In3PAsSb (11-20) (P3m1, trigonal), 8.9 Å thick film / PBE+D3 (remark: doubtful: it includes the strain energy of another functional's geometry) / surface energy 0.57 J/m²